Calculated properties

transition-state theory on ωB97M-V//r2SCAN+rVV10 run on unpassivated a-HfO2 slab without adsorbates, reaction HfCl4 → HfCl3* + Cl*, 1.19 nm² cell, gas at 10 Pa (remark: r2SCAN+rVV10 missed its lab check on sticking probabilities; an unconfirmed saddle; one patch of a glass that a learned potential made; other bonds change too; with estimated vibrations) finished: lg(k_rev/s⁻¹), T = 250 °C = 10.4
transition-state theory on r2SCAN+rVV10 run on clean TiN(100), reaction [CH3O]* + Mo(NtBu)2(NMe2)2 → NMe2* + [CH3O]Mo(NtBu)2(NMe2) (Mo(NtBu)2(NMe2)2 = bis(tert-butylimido)bis(dimethylamido)molybdenum) at a full inhibitor layer of trimethoxy(propyl)silane (bound by Si(nPr)(OMe)3 → SiC5H13O2* + CH3O*; 1.7 per nm²), less one molecule per cell,, 1.78 nm² cell, gas at 10 Pa (remark: not checked against measurements; from a constrained structure, not a true saddle; in the adsorbed product the ligand only bridges to the surface; the constraint may raise the top; the products lie above the transition state; with estimated vibrations) finished: lg(k_rev/s⁻¹), T = 250 °C = 8.0
transition-state theory on rev-vdW-DF2//r2SCAN+rVV10 run on clean Ru(0001) surface, reaction Hf(NEtMe)4 → C12H31HfN4* + H* (by C-H scission; Hf(NEtMe)4 = tetrakis(ethylmethylamido)hafnium) at a full inhibitor layer of 3-hexyne (bound by hexyne → C6H9* + ½ H2; 3.2 per nm²), less one molecule per cell,, 1.57 nm² cell, gas at 10 Pa (remark: not checked against measurements; a product has no bond to the surface, and might desorb; an unconfirmed saddle; with estimated vibrations) finished: lg(k_rev/s⁻¹), T = 250 °C = 8.9
transition-state theory on optB88-vdW//r2SCAN+rVV10 run on amorphous Si3N4 with 4.3 NH2 and 4.3 NH per nm², reaction N-H* + Mo(NtBu)2(NMe2)2 → N-Mo(NtBu)2(NMe2)* + HNMe2 (Mo(NtBu)2(NMe2)2 = bis(tert-butylimido)bis(dimethylamido)molybdenum) at a full inhibitor layer of butanal (bound by butanal → C4H8O*; 0.9 per nm²), 1.16 nm² cell, gas at 10 Pa (remark: not checked against measurements; its edge-sharing tetrahedra may be unusually reactive; one patch of a glass that a learned potential made; the slab has a lower form; with estimated vibrations) finished: lg(k_rev/s⁻¹), T = 250 °C = 8.2, log10 of the reaction probability at 250 °C = -1.9